Calculated properties

tetragonal ZrAg4 (space group I4/m)
functional: r2SCAN meta-GGA
small-sphere absorption in water over the 400–700 nm range: 18 μm²/μm³
small-sphere absorption in water over the 700–1350 nm range: 3.9 μm²/μm³

orthorhombic Sb3Te (space group Pmm2)
functional: r²SCAN+rVV10
small-sphere absorption in water over the 400–700 nm range: 6.4 μm²/μm³
small-sphere absorption in water over the 700–1350 nm range: 1.4 μm²/μm³

rhombohedral La8AsP3S4 (space group R-3m)
functional: r²SCAN+rVV10
small-sphere absorption in water over the 400–700 nm range: 9.0 μm²/μm³
small-sphere absorption in water over the 700–1350 nm range: 26 μm²/μm³

ScIrGaAl4 (space group P4/mmm)
functional: r2SCAN meta-GGA
small-sphere absorption in water over the 400–700 nm range: 15 μm²/μm³
small-sphere absorption in water over the 700–1350 nm range: 6.2 μm²/μm³

Mg8IrIn2 (space group Immm)
functional: r2SCAN meta-GGA
small-sphere absorption in water over the 400–700 nm range: 11 μm²/μm³
small-sphere absorption in water over the 700–1350 nm range: 5.2 μm²/μm³

YAu3Ga3 (space group P21/m)
functional: r2SCAN meta-GGA
small-sphere absorption in water over the 400–700 nm range: 14 μm²/μm³
small-sphere absorption in water over the 700–1350 nm range: 4.3 μm²/μm³

orthorhombic NbPdPt (space group Cmcm)
functional: r2SCAN meta-GGA
small-sphere absorption in water over the 400–700 nm range: 10 μm²/μm³
small-sphere absorption in water over the 700–1350 nm range: 4.5 μm²/μm³

orthorhombic Sr3Ag4Sb4 (space group Immm)
functional: r²SCAN+rVV10
small-sphere absorption in water over the 400–700 nm range: 8.5 μm²/μm³
small-sphere absorption in water over the 700–1350 nm range: 3.5 μm²/μm³

hexagonal LaAgSn (space group P6_3/mmc)
functional: r2SCAN meta-GGA
small-sphere absorption in water over the 400–700 nm range: 18 μm²/μm³
small-sphere absorption in water over the 700–1350 nm range: 4.7 μm²/μm³

monoclinic Sc2Ga3Si2 (space group C2/m)
functional: r2SCAN meta-GGA
small-sphere absorption in water over the 400–700 nm range: 10 μm²/μm³
small-sphere absorption in water over the 700–1350 nm range: 3.5 μm²/μm³

hexagonal Nb2BSb (space group P6_3/mmc)
functional: r2SCAN meta-GGA
small-sphere absorption in water over the 400–700 nm range: 14 μm²/μm³
small-sphere absorption in water over the 700–1350 nm range: 4.4 μm²/μm³

orthorhombic IrPdGe2 (space group Pmn2_1)
functional: r2SCAN meta-GGA
small-sphere absorption in water over the 400–700 nm range: 10 μm²/μm³
small-sphere absorption in water over the 700–1350 nm range: 3.5 μm²/μm³

hcp Y (space group P63/mmc)
functional: r2SCAN meta-GGA
small-sphere absorption in water over the 400–700 nm range: 18 μm²/μm³
small-sphere absorption in water over the 700–1350 nm range: 6.1 μm²/μm³

ScCo4Sn2Ge4 (space group I-42m)
functional: r2SCAN meta-GGA
small-sphere absorption in water over the 400–700 nm range: 10 μm²/μm³
small-sphere absorption in water over the 700–1350 nm range: 3.1 μm²/μm³

orthorhombic Sc4CCl6 (space group Pbam)
functional: r2SCAN meta-GGA
small-sphere absorption in water over the 400–700 nm range: 15 μm²/μm³
small-sphere absorption in water over the 700–1350 nm range: 9.1 μm²/μm³

tetragonal Sc2AuSi2 (space group P4/mbm)
functional: r2SCAN meta-GGA
small-sphere absorption in water over the 400–700 nm range: 14 μm²/μm³
small-sphere absorption in water over the 700–1350 nm range: 5.3 μm²/μm³

orthorhombic Ba2RhIrSn4 (space group Amm2)
functional: r2SCAN meta-GGA
small-sphere absorption in water over the 400–700 nm range: 19 μm²/μm³
small-sphere absorption in water over the 700–1350 nm range: 9.3 μm²/μm³

rhombohedral Sc13Ni6In (space group R-3m)
functional: r2SCAN meta-GGA
small-sphere absorption in water over the 400–700 nm range: 17 μm²/μm³
small-sphere absorption in water over the 700–1350 nm range: 5.0 μm²/μm³

cubic Ti4Ru7Ge6 (space group Im-3m)
functional: r2SCAN meta-GGA
small-sphere absorption in water over the 400–700 nm range: 9.7 μm²/μm³
small-sphere absorption in water over the 700–1350 nm range: 2.4 μm²/μm³

orthorhombic Pd2Zn (space group Pnma)
functional: r2SCAN meta-GGA
small-sphere absorption in water over the 400–700 nm range: 18 μm²/μm³
small-sphere absorption in water over the 700–1350 nm range: 3.9 μm²/μm³

orthorhombic Sc6PtAu5 (space group Immm)
functional: r2SCAN meta-GGA
small-sphere absorption in water over the 400–700 nm range: 28 μm²/μm³
small-sphere absorption in water over the 700–1350 nm range: 7.8 μm²/μm³

monoclinic PtCu3Au (space group C2/c)
functional: r2SCAN meta-GGA
small-sphere absorption in water over the 400–700 nm range: 20 μm²/μm³
small-sphere absorption in water over the 700–1350 nm range: 4.9 μm²/μm³

tetragonal Ti2Ni (space group I4/mcm)
functional: r2SCAN meta-GGA
small-sphere absorption in water over the 400–700 nm range: 14 μm²/μm³
small-sphere absorption in water over the 700–1350 nm range: 4.4 μm²/μm³

monoclinic Mg2Ir2Si (space group C2/c)
functional: r2SCAN meta-GGA
small-sphere absorption in water over the 400–700 nm range: 16 μm²/μm³
small-sphere absorption in water over the 700–1350 nm range: 6.5 μm²/μm³

monoclinic Pd3Te2Se2 (space group C2/m)
functional: r2SCAN meta-GGA
small-sphere absorption in water over the 400–700 nm range: 24 μm²/μm³
small-sphere absorption in water over the 700–1350 nm range: 3.2 μm²/μm³

monoclinic La3Ni7Si4 (space group C2/m)
functional: r2SCAN meta-GGA
small-sphere absorption in water over the 400–700 nm range: 19 μm²/μm³
small-sphere absorption in water over the 700–1350 nm range: 5.2 μm²/μm³

monoclinic Ti3CTe3 (space group P2_1/m)
functional: r2SCAN meta-GGA
small-sphere absorption in water over the 400–700 nm range: 14 μm²/μm³
small-sphere absorption in water over the 700–1350 nm range: 6.1 μm²/μm³

hexagonal LaRu2Zn3 (space group P6/mmm)
functional: r2SCAN meta-GGA
small-sphere absorption in water over the 400–700 nm range: 17 μm²/μm³
small-sphere absorption in water over the 700–1350 nm range: 3.5 μm²/μm³

monoclinic SrCa2Pd2 (space group C2/c)
functional: r2SCAN meta-GGA
small-sphere absorption in water over the 400–700 nm range: 39 μm²/μm³
small-sphere absorption in water over the 700–1350 nm range: 7.4 μm²/μm³

TiIrPdZn (space group I-4m2)
functional: r2SCAN meta-GGA
small-sphere absorption in water over the 400–700 nm range: 11 μm²/μm³
small-sphere absorption in water over the 700–1350 nm range: 4.6 μm²/μm³

tetragonal BaSrZn2 (space group P4/mmm)
functional: r2SCAN meta-GGA
small-sphere absorption in water over the 400–700 nm range: 37 μm²/μm³
small-sphere absorption in water over the 700–1350 nm range: 6.4 μm²/μm³

tetragonal Rh4PdPt4 (space group I4/mmm)
functional: r2SCAN meta-GGA
small-sphere absorption in water over the 400–700 nm range: 8.9 μm²/μm³
small-sphere absorption in water over the 700–1350 nm range: 1.9 μm²/μm³